First-principles data

Formula, System, Theory, Remark, ⁷¹Ga quadrupolar coupling constant C_Q [MHz]
low-density non-crystalline InGaZnO₄ (mass density 5.53 g/cm³), "Ga atom (bonded to 5 O; 2.98 Å from the defect) at interstitial H (charge -1; as a hydroxyl; nearest metals Zn at 2.5 Å, Ga at 2.6 Å, In at 2.7 Å, Zn at 2.8 Å and Ga at 3.0 Å)", LAK on r²SCAN geometries, "such values missed their lab check; a learned potential made the glass; the structure isn't a minimum in HSE06; metals trap two of the electrons, and in HSE06 such forms are almost never as stable as charge +1; includes a lasting rearrangement of the glass", -14.5